First-principles data

According to DFT (LDA), the (001) surface of PdAs2 in Pa-3 (6.0 Å film) has a CBM depth below vacuum of 4.98 eV.

According to PBE+D3(BJ), a nanosheet of beta-magnesium dichloride (1L) has a heat of formation of -1.95 eV atom⁻¹.

According to MACE-MPA-0 (machine-learned potential), HfSn₂GeSi₂N₈ in Pm has a volume per atom of 13.7 Å^3/atom.

According to DFT (r2SCAN), GaAlN₂ in Cm has a calculated lowest direct band-gap energy E_dir of 3.265 eV.

At the PW91 level, the (001) surface of MgO in Fm-3m (10.5 Å film) shows a calculated E_gap of 3.53 eV. When bulk MgO (Fm-3m) is measured, the band gap is 7.8 eV (direct).

According to DFT (LDA), a nanosheet of SnBiInTe₄ in R3m (1L) (remark: doubtful) has a CBM depth below vacuum of 4.72 eV.

According to r²SCAN+D3(BJ), zinc-blende CdS in F-43m has an electron effective mass of 0.15 m_0. As measured, CdS (wurtzite, zincblende) has an electron mass of 0.21 m_e (300 K).

At the DFT-PBE level, the (11-20) surface of AuGaAl in R-3m (6.4 Å film) (remark: doubtful: it includes the strain energy of another functional's geometry) shows a surface energy of 0.87 J/m^2.

According to DFT-PBEsol, TeSe₅ (100) in C2 (slab thickness = 15.8 Å) has an ionisation energy of 5.50 eV.

According to r²SCAN+D3(BJ), a nanosheet of HfZr₂SnS₈ in Cm (thickness of 2 layers) has a CBM depth below vacuum of 5.58 eV.

At the PBE+D3(BJ) level, Sn₂S₃Se in Pm shows a volume per atom of 23.4 Å^3/atom.

According to DFT-PBEsol, a neutral S-on-Hg antisite in HgZn3S4 in P-4m2 (under +1.2% of biaxial strain in the (001) plane (on the ordered crystal's own axes), 32-atom cell) has an average outward breathing displacement of the defect's nearest neighbours of -0.043 angstrom and a maximum change in position of a host atom of 0.532 angstrom.

According to DFT-PBEsol, corundum V2O3 in R-3c has a unit-cell parameter a of 4.773 angstrom, a length of lattice vector c of 14.21 angstrom, a ρ_calc of 5.327 g cm⁻³, an average distance from each atom to its closest neighbor of 1.945 angstrom and a minimum atomic pair distance r_min of 1.945 angstrom. When it is measured, a = 4.952, c = 14.005 Å (corundum, 298 K) and the density is 5.0216 g/cm³ (corundum, 298 K, X-ray diffraction).

At the HSE06@PBE level, the (0001) surface of Si3As3N in P63/m (5.7 Å film) shows a calculated E_gap of 1.59 eV.

At the DFT-PBE level, a neutral aluminum-on-indium antisite defect (Al_In) in InGaAl₂N₄ in Pm (32-atom supercell, elemental reference states) (remark: doubtful: it includes the strain energy of another functional's geometry) shows a formation energy of -3.55 eV.

According to PBE+U, As substituting for S (site 2 of 2) in Zn3S2Se in P3m1 (1 in 8) (remark: doubtful: the moment doesn't fit the electron count, so bands are partly filled on this k-mesh) has a net magnetic moment of the simulation cell (spin only) of 0.557 μ_B and a largest on-site spin moment of 0.143 μ_B.

According to vdW-DF-C09, As substituting for S (next to 1 Mo and 2 W) in WMo2VS8 in Pmm2 (6.25% As) (remark: doubtful) has a density of states within about 0.4 eV of the Fermi energy of 0.368 states/eV per atom.

At the SevenNet-l3i5+D3(BJ) (machine-learned potential) level, a neutral K vacancy in KNaI2 in R-3m (28-atom cell, from the pure elements) shows a formation energy of 2.78 eV.

At the DFT (r2SCAN) level, fcc thorium shows a density of states within about 0.2 eV of the Fermi energy of 1.238 states/eV per atom and an average v_F of 6.680 10⁵ m/s.

At the DFT-PBEsol level, Ag substituting for Cu in Ba2LaCu2TaO8 in P4/mmm (1 in 4) shows a unit-cell parameter a of 3.988 angstrom, a length of lattice vector c of 11.95 angstrom, an average distance from the dopant site to its 4 nearest neighbors of 2.104 angstrom and a per-atom volume change ΔV/V_0 of 1.939 %.

According to DFT-PBEsol, a substitutional germanium impurity at the gallium site (Ge_Ga) (site 1 of 6) in Ga₂PAs in P3m1 (1 of 18 replaced) has a unit-cell parameter a of 3.917 angstrom, a length of lattice vector c of 19.41 angstrom, an average distance from the dopant site to its 4 nearest neighbors of 2.478 angstrom and a per-atom volume change ΔV/V_0 of 0.695 %.

At the DFT (r2SCAN) level, a substitutional bismuth impurity at the titanium site (Bi_Ti) in Sr₃HfTi₂O₉ in P-3m1 (1 of 4 replaced) shows a unit-cell parameter a of 5.697 angstrom, a length of lattice vector c of 7.086 angstrom, an average distance from the dopant site to its 6 nearest neighbors of 2.165 angstrom and a per-atom volume change ΔV/V_0 of 5.586 %.

At the DFT (LDA) level, CuAl2 in Cmmm shows a calculated E_gap of 0.00 eV. Experimentally, CuAl2 (CuAl2 type, I4/mcm) has a band gap of 0 eV (a metal, no gap).

At the revTPSS level, trigonal tellurium (10-11) in P3₁21 (slab thickness = 11.6 Å) shows an E_vac − E_F of 5.21 eV. In experiments on Te (P3121), the work function is 4.73 eV (thermal work function).